- BaSr2MgSi2O8 in P-3m1: MACE-MPA-0 (machine-learned potential) lowest q = 0 optical phonon frequency ν_opt (minus sign if imaginary) 43.55 1/cm
- MoNi5 intermetallic in No. 65: r2SCAN lattice parameter a 3.566 Å, unit cell dimension b 10.54 Å, c 3.577 Å, calculated density 9.621 g/cm^3, mean distance to the closest neighbouring atom 2.483 Å, shortest Mo nearest-neighbour distance 2.483 Å
- zirconium molybdenum niobium nitride ZrMoNbN3 in No. 156: HSE06 theoretical energy gap 0.00 eV
- BaGd2O3 in C2/m: r2SCAN formation energy -2.93 eV per atom
- barium lithium telluride BaLi2Te2 in No. 139: HSE06 (remark: doubtful: two programs disagree under PBEsol) c 14.61 Å
- Ni5SiAs in P4/mmm, +0.5% uniaxial strain along [001]: PET-OMat-S (machine-learned potential) (remark: without LO-TO splitting) top zone-centre optical mode 315 1/cm
- gadolinium zirconium oxide Gd3ZrO in No. 115, -4.5% [001] uniaxial strain, lateral dimensions fixed: MACE-MPA-0 (machine-learned potential) highest phonon frequency at q = 0 for the cell used in the calculation 421.0 1/cm, E_strain 23.06 meV per atom, uniaxial tensile stress (negative in compression) -7.477 GPa
- Al2PSb in P3m1, +1.5% uniaxial strain along [11-20]: HSE06 theoretical direct band gap 0.814 eV
- In3Al3NP5 in No. 156: PET-OMat-S (machine-learned potential) C44 34.20 GPa, VRH Poisson's ratio 0.280, calculated Vickers hardness (empirical relation) 5.895 GPa, aggregate compressional wave velocity VP 5.824 km/s, isotropic aggregate VS 3.217 km/s, elastic-constant Debye temperature TD 382.0 K
- Hg2Mg2Se3Te in No. 115: HSE06 theoretical direct band gap 0.990 eV
- VSb2 in I4/mcm, on the lattice of FeSb2: PBEsol (remark: without LO-TO splitting) top zone-centre optical mode 253 1/cm
- MgFePt2 intermetallic in No. 123, +1% biaxial strain in (001), no Poisson relaxation: rVV10 (remark: without LO-TO splitting) top zone-centre optical mode 280 1/cm